First-principles data

r²SCAN run on tetragonal Ba2LaSc2O6 (I4/mmm) finished: formation energy = -3.40 eV per atom
r²SCAN0 run on triclinic Er8AuAl7O24 (P-1) finished: formation energy = -3.48 eV per atom
r²SCAN run on monoclinic PbGaF7 (P2_1) finished: formation energy = -2.40 eV per atom
r²SCAN run on stillwellite-type BaBPO5 finished: formation energy = -2.90 eV per atom